Computed values

Q: What does GGA-PBEsol give for NiTaSi$_2$ [No. 123]?
A: The ΔE$_f$ is -0.34 eV/atom.

Task: estimate the DFT-LDA result for Zr$_5$CN$_4$ [No. 166] (at 6 GPa).
Answer: electronic DOS in a window of about ±0.2 eV centered on the Fermi energy 0.315 states/eV per atom